Task: estimate the SCAN+rVV10 result for neutral V_O (site 2 of 4) in monoclinic Mg3ZnO4 [C2/m] (32-atom cell).
Answer: theoretical widest DOS gap near the Fermi level EF 2.418 eV and theoretical E_LUMO − E_HOMO 2.418 eV